Computed values

At the Tersoff (force field) level, GeSi2 (Imma, #74) (under biaxial strain of -3% in the (001) plane) shows a volume of 20.2 Å³/atom.
At the DFT-r2SCAN level, HfVSi2O7 (C2, #5) shows a volume of 11.6 Å³/atom.